{"formula": "Ru-on-Ru(0001) thermal ALD with the Ru(acac)2(CO)2 half-cycle followed by the (CH3)2NNH2 half-cycle", "case": "doses: 10 Pa for 2 s then 100 Pa for 10 s, with 5 s purges, acac: acetylacetonate", "xc": "a mean-field microkinetic model on RPBE//rev-vdW-DF2 (worse than guessing on published processes)", "remark": "this model missed its lab check; the model has no sink for the precursor's carbon, so any that stays limits growth; no growth of Ru; that may be false, as this functional puts deposition too far uphill", "net Ru deposition per ALD cycle at 300 °C [atoms/nm²]": 0.00, "net Ru deposition per ALD cycle at 400 °C [atoms/nm²]": 0.00}